Computed values

| Crystal | System | Functional | Remark | Result |
|---|---|---|---|---|
| OH-terminated monoclinic HfO₂(1̄11) (2.3 terminal and 2.3 bridging OH nm⁻²) | reaction RuCp2 → Ru(C5H5)* + C5H5* (RuCp2 = bis(cyclopentadienyl)ruthenium), 1.31 nm² cell | HSE06-D3(BJ)//r2SCAN+rVV10 | not checked against measurements | energy change from isolated reactants to adsorbed products, surface annealed 0.63 eV |
| bare C54-TiSi2(001) | reaction [C2H5O]* + Hf(NMe2)4 → NMe2* + [C2H5O]Hf(NMe2)3 (Hf(NMe2)4 = tetrakis(dimethylamido)hafnium) at a full inhibitor layer of ethanol (bound by EtOH → C2H5O* + H*; 5.1 per nm²), less one molecule per cell,, 1.57 nm² cell | r2SCAN+rVV10 | not checked against measurements; other bonds change too; the slab has a lower form | reaction energy before product desorption, relative to the separated reactants 0.61 eV; energy of the separated products relative to the separated reactants 0.11 eV |